amorphous InGaZnO4 of low density (4.75 g/cm³), O atom (neighbours Zn at 1.88 Å (which has 3 O), Zn at 1.95 Å (4 O), In at 2.10 Å (3 O); 4.09 Å from the defect) at an O vacancy holding one H (charge 0; as H on metal; the missing O was bonded to 2 In and 1 Zn; nearest metals In at 2.1 Å, Zn at 2.2 Å, In at 2.4 Å, Ga at 3.1 Å and Ga at 3.8 Å); HSE06 on r2SCAN geometries (remark: not checked against measurements; a learned potential made the glass; it may ionize in a larger cell; this form is never the stable one in HSE06); ¹⁷O a$_{iso}$ -98.0 MHz; principal ¹⁷O hyperfine coupling constant of smallest magnitude -83.0 MHz; principal ¹⁷O hyperfine coupling constant of intermediate magnitude -84.0 MHz; ¹⁷O hyperfine tensor eigenvalue of greatest magnitude -127 MHz
an extra Tl atom in fluorosilicate glass (SiOF) with 7% F, charge +1, mean over cells; r2SCAN meta-GGA (remark: the glass is a bond-switching model); Bader charge of thallium (Tl) at the saddle point of the diffusion hop 0.87 e; net spin moment at the transition state of migration 0.0 Bohr magnetons; nearest-neighbour distance of Tl at the migration saddle point 2.61 angstrom; strain energy of the amorphous host at the migration saddle point 0.75 eV
CH$_3$NH$_2$* → CH$_2$NH$_2$* + H* on the Mo/Si-terminated (110) surface of tetragonal MoSi$_2$; rev-vdW-DF2; length of the breaking C-H bond in the transition state 1.55 angstrom; modulus of the imaginary harmonic frequency of the transition structure on a rigid slab 897 cm⁻¹; total net Bader charge of the adsorbed species in the TS geometry -0.44 e; zero-point energy contribution to the forward activation barrier -0.17 eV
OH-terminated m-HfO$_2$($\bar{1}$11) (terminal OH: 2.3 nm⁻², bridging OH: 2.3 nm⁻²), C atom (in C6H15O3Ti; bonded to H, O and 2 C; one of 2 alike) of the adsorbed product of the step O-Ti(OiPr)3* + H2O → O-Ti(OH)(OiPr)2* + iPrOH (earlier: Ti(OiPr)4 binds at O-H and loses OiPr as iPrOH), coverage 0.76 per nm²; r2SCAN ΔSCF on r2SCAN+rVV10 geometries (remark: its lab check passed, but had no case like this; the product may have lower forms); BE(C 1s) relative to E$_{vac}$ of the surface prior to adsorption (single-line experimental calibration) 291.31 eV
OH-terminated α-cristobalite SiO$_2$(101) with 4.9 single Si-OH groups per nm², band of the torsion of OH bonded to Si (the lower in wavenumber of 2 such; one mode per cell) at the reacting site after the step O-H* + SiMe3(NEt2) → O-SiMe2(NEt2)* + CH4, 1.6 nm² cell; r2SCAN+rVV10 (remark: the product may have lower forms; less sure, as it couples to atoms that were held); portion of the band attributable to the stated motion 80 %
monolayer-H-covered 4H-SiC(000$\bar{1}$), one H per top-layer C atom, etch step (*Si)3CH + O(g) → (*Si)3C• + OH(g) (O• taking H), 0.98 nm² cell; rev-vdW-DF2//r2SCAN+rVV10 (remark: not checked against measurements; on the hexagonally stacked one of this polytype's two terraces); overall reaction energy, separated reactants to separated products -0.33 eV
orthorhombic IrSi [Pnma], P hopping between interstitial positions, at rest P takes a site of Si and pushes that atom out, at the highest saddle for diffusion in three dimensions, P next to 4 Si and 6 Ir, host Si displaced off the lattice sites; r2SCAN meta-GGA (remark: rough, from a coarse k-mesh); relaxation volume 14.7 Å^3
the reaction SiF2I* → SiFI* + F* on Si-terminated HfSi(210) (axes b < c < a); optB88-vdW//rev-vdW-DF2 (remark: the same calculation in rev-vdW-DF2 missed its lab check); energy barrier for the surface reaction from the adsorbed initial state 0.33 eV
hexagonal AlN [P6$_3$mc], vacant N site at the perfect screw dislocation of basal type, Burgers vector 1/3⟨11-20⟩, line along ⟨11-20⟩, core structure: shuffle set, in the middle of a six-membered ring, one defect per 12.4 Å of line; r2SCAN meta-GGA (remark: not checked against measurements); ε(+1/0) − E$_{VBM}$ in the bulk 3.61 eV; ε(0/-1) − E$_{VBM}$ in the bulk 4.27 eV; ε(-1/-2) − E$_{VBM}$ in the bulk 4.62 eV
MgAl2O4 spinel [Fd-3m], Sr on Mg's site; r2SCAN with HSE06 band edges + a polaron self-interaction correction; E$_{ZPL}$ (electron capture, initial charge +1) 5.91 eV; structural relaxation energy after a defect of charge +1 captures an electron 1.29 eV; ⟨ħω⟩ (e⁻ capture, initial q = +1) 83 meV; HR factor S, lower limit (e⁻ capture, charge state +1) 15.5; classical barrier for nonradiative electron capture in the +1 charge state 4.15 eV; full width at half maximum of the emission band at 300 K for electron capture at charge +1 0.80 eV
HfO$_4$Zr [Pc], substitutional Al on the Hf site paired with the H interstitial, polar orthorhombic phase, Hf and Zr in alternate (001) planes, charge +1, spin 1/2, about C1 symmetry, nucleus: O with 2 Zr at 2.13 to 2.33 Å and 2 Hf at 2.17 to 2.22 Å, 2.75 Å from the atom with the most spin; HSE06 hybrid DFT (remark: a lower, rearranged state exists); atomic p spin population ρ$_p$ (PAW sphere) 0.019 electrons
silicon adatom on silicon-precovered rhodium (211) (4.5 × 10¹⁴ preadsorbed atoms/cm²), 1.78 nm² cell; RPBE//rev-vdW-DF2 (remark: the same calculation in rev-vdW-DF2 missed its lab check on clean surfaces); formation energy relative to SiH$_4$(g) and H$_2$(g) -1.41 eV
NiSi2 [Fm-3m], interstitial Cu; RPBE on r2SCAN geometries (remark: not checked against measurements); solution energy of Cu relative to bulk Cu 2.03 eV
a shorted capacitor of polar (Pca21) Hf0.5Zr0.5O2 (111) between Ir(111) electrodes, 6 cation planes thick, ordered alloy, fcc Ir strained to fit the film, abrupt single-domain model, polarization counted from cubic fluorite, with 1/2 O removed and 1/2 N added for each outermost cation at its top interface, polarized toward the top interface; r2SCAN+rVV10 (remark: not checked against measurements; includes any change in the interface's reconstruction); energy change from the stoichiometric interface (relative to O2 and N2 at 0 K, uncorrected) 2.71 eV per O replaced
cubic AsIn [F$\bar{4}$3m], in compression along [110], other stresses relaxed; r2SCAN meta-GGA (remark: not checked against measurements; approximate; only a few wavevectors were tested); Cauchy stress at the first lattice instability (elastic type) 12.6 GPa; compressive strain (L$_0$ − L)/L$_0$ at the first loss of stability 12.8 %
tetragonal N$_5$Ta$_4$ [I4/m], substitutional Be on the N site, the lowest of the inequivalent sites; RPBE on r2SCAN geometries (remark: not checked against measurements); E$_{sol}$(Be) vs. bulk Be and N$_2$ 2.73 eV
amorphous gallium-zinc oxide (2:1 Ga:Zn), Ga atom (bonded to 4 O; 3.77 Å from the defect) at an O vacancy with one H 3.4 Å away (charge +1; as H on metal; the missing O was bonded to 2 Ga and 1 Zn; the metals nearest to the vacant site are Ga at 1.7 Å, Ga at 2.0 Å, Zn at 2.1 Å, Ga at 3.3 Å and Zn at 3.4 Å); HSE06 on r2SCAN geometries (remark: such values missed their lab check; a learned potential made the glass; the sign means little, as η is near 1); ⁷¹Ga NMR quadrupolar coupling parameter C_Q -22.5 MHz
the reactant complex of the gas-phase insertion AlH(CH3)2 + SiHCl → Al(SiH2Cl)(CH3)2, singlet; ωB97M-V//ωB97X-D3(BJ) (remark: not checked against measurements); ΔH(298 K) relative to separated reactants -103.9 kJ mol⁻¹
amorphous mixed oxide of indium, gallium and zinc in the atomic proportions 1:2:1, O atom (bonded to 2 In, 1 Ga and 1 Zn; 2.91 Å from the defect) at an O vacancy holding one H (charge -1; as H on metal; the missing O was bonded to 1 In and 2 Zn; nearest metals Zn at 1.7 Å, Zn at 1.9 Å, In at 2.3 Å, Ga at 3.3 Å and Ga at 3.7 Å); HSE06 on r2SCAN geometries (remark: such values missed their lab check; a learned potential made the glass; metals trap two of the electrons, and in HSE06 such forms are almost never as stable as charge +1); ¹⁷O quadrupole coupling C_Q (eQV_zz/h) 1.91 MHz
bare Ge(111)-(2×2) surface with adatoms, reaction NH3(g) → NH2* + H* (dissociative adsorption; NH2 goes to the Ge adatom and H to the Ge rest atom) at an adatom and the nearest rest atom (bare Ge and bare Ge), 1.66 nm² cell; rev-vdW-DF2//r2SCAN+rVV10 (remark: not checked against measurements); adsorption energy of the reactant before it reacts (negative values mean binding) -0.38 eV; reaction energy with the separated reactants as the zero of energy, to the product -0.17 eV
amorphous indium-zinc oxide (1:3 In:Zn), O atom (bonded to 1 In and 3 Zn; 3.73 Å from the defect) at an O vacancy with one H 3.4 Å away (charge -1; as H on metal; the missing O was bonded to 4 Zn; the metals nearest to the vacant site are In at 1.8 Å, Zn at 1.9 Å, Zn at 1.9 Å, Zn at 2.7 Å and Zn at 3.1 Å); LAK on r2SCAN geometries (remark: such values missed their lab check; a learned potential made the glass; it may ionize in a larger cell; metals trap two of the electrons, and in HSE06 such forms are almost never as stable as charge +1); ¹⁷O quadrupole coupling C_Q (eQV_zz/h) 2.41 MHz
reaction AlI3* → AlI2* + I* on Al-terminated θ-CuAl2(001) precovered with 3.8 (Cp) per nm², 1.83 nm² cell; harmonic transition-state theory on optB88-vdW//rev-vdW-DF2 (remark: the same calculation in rev-vdW-DF2 missed its lab check on clean surfaces' barriers; the search may have missed a lower arrangement of the layer; no saddle, and the path may rise further; may be too fast, as any rise to the separated fragments isn't counted); log₁₀ of the reaction probability per gas-surface collision at 300 °C, without blocking by the layer -7.5
the gas-phase ligand exchange IrCl(CO)3 + SiH2I2 → IrI(CO)3 + SiH2ClI; transition-state theory with Eckart tunneling on PBE0-D3(BJ)//ωB97X-D3(BJ) (remark: not checked against measurements); log10 of the bimolecular rate constant in cm³/(molecule·s) at 100 °C (high-pressure limit) -21.5; log10 of the bimolecular rate constant in cm³/(molecule·s) at 200 °C (high-pressure limit) -20.3; log10 of the bimolecular rate constant in cm³/(molecule·s) at 300 °C (high-pressure limit) -19.5; log10 of the bimolecular rate constant in cm³/(molecule·s) at 400 °C (high-pressure limit) -18.9
hydroxylated monoclinic ZrO2(-111), with 4.5 bridging OH per nm², O atom (bonded to C and Al, and to Zr of the surface) of intact adsorbed AlMe2(OiPr), coverage 0.75 per nm²; PBEsol ΔSCF on r2SCAN+rVV10 geometries (remark: its lab check passed, but had no case like this; a bond of the surface opens); BE(O 1s) relative to E$_{vac}$ of the surface prior to adsorption (single-line experimental calibration) 536.27 eV; ΔE$_B$(O 1s) relative to the substrate line 1.44 eV